Simulation summary

Calculations on B19 MoRh (space group Pmma) with PBEsol yield an a-axis length of 4.387 Å, a unit-cell edge length b of 2.719 Å, a lattice constant c of 4.781 Å, a theoretical density of 11.58 g/cm3 and a mean nearest-neighbour distance of 2.687 Å.